Computed values

formula, system, functional, remark, 0 K thermochemical limit for the reaction [eV]
gas-phase dissociative electron attachment e⁻ + Ta(NtBu)Br2 → Ta(NtBu)Br + Br⁻, -, B2GP-PLYP-D3(BJ)//ωB97X-D3(BJ), not checked against measurements; a ground state's spin is unsure, 1.52
gas-phase dissociative ionization e⁻ + InMePh → InPh⁺ + CH3 + 2 e⁻, -, CCSD(T)//ωB97X-D3(BJ), not checked against measurements, 8.42
gas-phase DEA pathway of C2HF5 with CF3⁻ as the ionic fragment and CHF2 as the neutral fragment, parent molecule: pentafluoroethane, PBE0-D3(BJ)//ωB97X-D3(BJ), not checked against measurements, 2.35
gas-phase ion-pair formation e⁻ + NHSiMe3 → (CH3)2SiNH⁺ + CH3⁻ + e⁻, parent molecule: trimethylsilylaminyl radical, ωB97M-V//ωB97X-D3(BJ), not checked against measurements, 9.99
gas-phase ion-pair formation e⁻ + AlH2(OEt) → AlH(OEt)⁺ + H⁻ + e⁻, -, B2GP-PLYP-D3(BJ)//ωB97X-D3(BJ), not checked against measurements, 9.69
the gas-phase dissociative electron attachment e⁻ + Te(SH)2 → Te(SH) + SH⁻, -, CCSD(T)//ωB97X-D3(BJ), not checked against measurements, -0.11
gas-phase formation of the bare Pt⁺ ion via e⁻ + Pt(O2CH) → Pt⁺ + O2CH + 2e⁻, -, CCSD(T)//ωB97X-D3(BJ), "not checked against measurements; includes a large, rough spin-orbit shift", 12.04
gas-phase Mn(CO)3⁺ production via e⁻ + Mn(OH)(CO)3 → Mn(CO)3⁺ + OH + 2e⁻, -, ωB97M-V//ωB97X-D3(BJ), not checked against measurements, 10.42